First-principles data

* amorphous In-Ga oxide (In:Ga = 2:1), Ga atom (bonded to 5 O; to 4 O without the defect; 3.25 Å from the defect) at an O vacancy (charge +2; the missing O was bonded to 2 In and 1 Ga; nearest metals Ga at 2.0 Å, In at 2.3 Å, In at 2.5 Å, Ga at 2.7 Å and In at 3.0 Å): DFT-r2SCAN (remark: not checked against measurements; a learned potential made the glass; without the cell's charged background, about 0.2 eV higher per unit of positive charge; with the core hole its sign may differ) initial-state Ga 1s core-level binding energy shift relative to the Ga average in the defect-free film -0.61 eV, initial-state Ga 1s core-level shift (CLS) from the same atom's binding energy in the pristine structure -0.05 eV
* a-InGaZnO (In:Ga:Zn = 3:2:1), In atom (bonded to 6 O at 2.11 to 2.28 Å) (the higher in coupling of 2 such), pristine, quenched model 5: LAK on r2SCAN geometries (remark: such values missed their lab check, which had only other elements; a learned potential made the glass) ¹¹⁵In NQCC (C_Q) 172 MHz
* bond scission in CH3CH2CH2C* yielding CH3CH2CHC* + H* on Si-terminated HfSi(210) (axes chosen so that b < c < a): RPBE//rev-vdW-DF2 (remark: not checked against measurements) reaction energy with each species adsorbed separately 0.32 eV
* theta-alumina, interstitial indium (In_i) diffusion, path: the lowest for long-range travel along one line, charge +1: DFT-HSE06 (remark: a rival form or path lies close; not checked against measurements) volume of migration, defined as +∂E_m/∂p -5.9 Å^3, strain derivative of the migration barrier for biaxial strain in the (001) plane (tensile positive) 10 meV/%, slope of the hopping barrier versus tensile strain for uniaxial loading along [100] 25 meV/%
* GaF3(01-12) at its sixfold site, reaction Ga(hfac)3* → Ga vacancy + Ga(hfac)3(g) at a top Ga atom (originally bonded to 6 F), 2.01 nm² cell: ωB97M-V//r2SCAN+rVV10 (remark: not checked against measurements; a state may be metastable) energy change on desorption of the etch product 2.57 eV
* alpha-quartz silica, complex formed by an aluminum substitutional on silicon and a carbon substitutional on silicon, total magnetic moment 1 μB for q = 0 and 0 μB for q = -1: DD-r2SCAN (remark: the carrier changes its orbital on the way; one vibration describes it poorly; from an extrapolated curve; such barriers missed their lab check, and real ones can be far lower) classical barrier to hole trapping by the defect in charge state -1, from configuration-coordinate curves 0.38 eV
* Ni(CH3N(CH3)CH2C(CH3)O)(dmap) adsorbed on Al/Ni-terminated NiAl(110) precovered with 4.9 Al(CH3) per nm², 1.64 nm² cell, dmap: 1-dimethylamino-2-propoxide: rev-vdW-DF2 (remark: close to its periodic image, so may depend on the cell's size) smallest bond length between Ni of the adsorbate and Al of the surface 2.55 Å, shortest Ni_ads–Ni_surf distance 2.55 Å, smallest bond length between O of the adsorbate and Al of the surface 1.86 Å, smallest bond length between C of the adsorbate and Ni of the surface 2.05 Å, smallest bond length between N of the adsorbate and Al of the surface 2.20 Å, max. C-C bond length (adsorbate) 1.52 Å
* reaction Al(N(CH3)2)3* + ZrCpCl3* → Al(N(CH3)2)3Cl* + ZrCpCl2* on Al-terminated D023-ZrAl3(110): rev-vdW-DF2 transition-state Zr–Cl bond length for the bond being broken 3.35 Å, transition-state Al–Cl distance for the bond being formed 2.73 Å, ν‡ (magnitude of the imaginary frequency, fixed slab) 112 1/cm, net charge on the adsorbate at the saddle point (Bader partitioning) -1.74 e, ZPE correction to the forward barrier 0.01 eV
* monoclinic zirconia in P21/c, phosphorus substitutional on oxygen, 4e site, 3 Zr + 1 O neighbors, mean distance 2.21 Å: DD-RSH-CAM nearest-neighbour P–O distance, charge state +7 1.55 Å, phosphorus displacement from the lattice site in the +7 charge state 2.27 Å
* clean GaAs(110) surface, etch step *Ga + *AsH2 + HCl(g) → *Ga-Cl + AsH3(g) (HCl turning AsH2 into AsH3; once the site has reacted with 2 HCl), 1.35 nm² surface cell: r2SCAN+rVV10 (remark: not checked against measurements; a better way to the gas may need less; a lower path may exist) effective barrier (largest energy rise from an earlier to a later state along the pathway, including desorption) 1.19 eV
* gaseous Fe(CO)3(NCMe), name: (acetonitrile)tricarbonyliron: binary-encounter-Bethe (BEB) theory on G0W0 levels//ωB97X-D3(BJ) (remark: not checked against measurements) maximum total electron ionization cross section σ_max 20.8 Å², electron energy at the ionization cross section maximum 90 eV
* CHOH adsorbed at Ru(10-15) with 2.4 nm⁻² of pre-adsorbed Me-amd, 1.69 nm² cell, Me-amd: N,N'-dimethylacetamidinate: rev-vdW-DF2 smallest bond length between C of the adsorbate and Ru of the surface 2.05 Å, r(C–H) within the adsorbate 1.11 Å, r(C–O) within the adsorbate 1.40 Å, r(O–H) within the adsorbate 0.99 Å
* MgO in Fm-3m, Sc on Mg's site next to interstitial H, charge +1, spin 1/2, about C3v symmetry, nucleus: Mg with 1 H at 1.88 Å and 6 O at 2.04 to 2.24 Å, 1.88 Å from the atom with the most spin, mean of 3 alike: PBEsol on HSE06 geometries (remark: this charge is never the stable one; the isotropic part lacks core polarization) A_iso(²⁵Mg) 1.23 MHz, b(²⁵Mg) = (A∥ − a)/2 -0.46 MHz
* aqueous acid–base equilibrium [Mg(C2O4)(H2O)4] ⇌ H⁺ + [Mg(C2O4)(OH)(H2O)3]⁻, ligand, in any protonation state: oxalate: ωB97M-V/SMD//B3LYP-D4 with 12 explicit outer waters (remark: this method missed its lab check; the method's mean absolute error on like measurements is 1.6 log units) −log₁₀ K_a (T = 25 °C) 12.3, Δ_rG° at 25 °C 70.3 kJ mol⁻¹
* one Ta adatom on strained Al(111) (ε_xx = ε_yy = +3%): RPBE (remark: the same calculation in r2SCAN+rVV10 missed its lab check on metal adatoms) E_ad, free-atom reference (negative for exothermic adsorption) -4.438 eV
* reaction RhCp(CO)2* → Rh(cyclo[CCHCHCHCH])(CO)2* + H* on Rh(211) precovered with 7.3 CO per nm², surface cell area 1.78 nm²: optB88-vdW//rev-vdW-DF2 (remark: the same calculation in rev-vdW-DF2 missed its lab check on clean surfaces' barriers; the barrier may be too high, as the path starts above the reactants' lowest state; the clean surface was searched harder than the layer) transition-state destabilisation relative to the clean surface, both energies referenced to the gas (positive = less stable) 1.78 eV
* surface reaction Ir(hfac)(CO)2* -> Ir(CF3C(O)CC(CF3)O)(CO)2* + H* over the (111) facet of Ir precovered with 4.3 C2H5 per nm², 1.61 nm² cell, hfac: hexafluoroacetylacetonate: optB88-vdW//rev-vdW-DF2 (remark: the same calculation in rev-vdW-DF2 missed its lab check on clean surfaces' barriers; the barrier may be too high, as the path starts above the reactants' lowest state) forward activation barrier from the adsorbed reactant 1.76 eV, transition-state destabilisation relative to the clean surface, both energies referenced to the gas (positive = less stable) 1.57 eV
* gas-phase dissociative electron attachment e⁻ + Mg(SiMe3)Cl → MgCl + SiMe3⁻: B2GP-PLYP-D3(BJ)//ωB97X-D3(BJ) (remark: not checked against measurements) thermodynamic energy threshold E_thr at 0 K 1.60 eV
* AlN (aluminum nitride), cadmium substitutional on aluminum, charge 0, spin 1/2, about C3v symmetry, nucleus: Al with 4 N at 1.89 to 1.90 Å, 2.8 Å from the atom with the most spin: PBEsol on HSE06 geometries (remark: the isotropic part lacks core polarization) isotropic component of the aluminum-27 hyperfine interaction 4.03 MHz, axial part b of the aluminum-27 hyperfine interaction (A∥ = A_iso + 2b) 0.35 MHz
* CuAu-I ordered InGaAs2 in P-4m2, Y on Ga's site, an ordered alloy, in its lowest form at each charge: DFT-HSE06 (remark: not checked against measurements) hydrostatic strain-induced shift in formation energy for charge state q = 0 at ΔV/V = -1.5% 129 meV, hydrostatic strain-induced shift in formation energy for charge state q = 0 at ΔV/V = +1.5% -124 meV, change in defect formation energy at -2% biaxial strain in the (001) plane for charge state 0 228 meV, change in defect formation energy at +2% biaxial strain in the (001) plane for charge state 0 -239 meV, change in formation energy at -1% strain under uniaxial stress along [100] of the tetragonal cell, charge state 0 55 meV, change in formation energy at +1% strain under uniaxial stress along [100] of the tetragonal cell, charge state 0 -60 meV
* (CH3)2NNH2 adsorbed on the Mo(110) surface with 2.3 preadsorbed Cp ligands per nm², surface cell area 1.75 nm²: rev-vdW-DF2 Bader charge on the adsorbate (net) 0.01 e, work function shift upon adsorption -0.32 eV, highest harmonic wavenumber of the adsorbate 3256 1/cm
* the reaction Co(EtCp)2(g) + Al(CH3)3(g) → CoAl(s) + 19/9 cyclo[C(CHCH3)CHCHCHCH](g) + 11/18 H2(g) + 20/9 CH4(g): optB88-vdW//rev-vdW-DF2 (remark: this method missed its lab check, putting depositions too far uphill) reaction energy (electronic) -0.19 eV, Gibbs free energy of reaction at 200 °C and 1 bar partial pressure of each gas -2.06 eV, Gibbs free energy of reaction at 300 °C and 1 bar partial pressure of each gas -2.40 eV, Gibbs free energy of reaction at 400 °C and 1 bar partial pressure of each gas -2.74 eV
* reaction [Cr(NH2OH)(H2O)5]³⁺ + NH2OH ⇌ [Cr(NH2OH)2(H2O)4]³⁺ + H2O in aqueous solution, ligand, in any protonation state: hydroxylamine: ωB97M-V/SMD//B3LYP-D4 with 12 explicit outer waters (remark: this method missed its lab check; the method's mean absolute error on like measurements is 2.5 log units) log10 K_assoc at T = 25 °C 4.1, Δ_rG° at 25 °C -23.5 kJ mol⁻¹
* formation of H2SO4 and GeH(OH)(SiH3)2 from S(O)2(OH)(OOH) and GeH2(SiH3)2 in aqueous solution, undissociated species, c = 1 mol/L, pure H2O as implicit solvent only: PBE0-D3(BJ)/SMD//B3LYP-D4 (remark: checked against only a few measurements) change in Gibbs energy on reaction at 25 °C -363.8 kJ mol⁻¹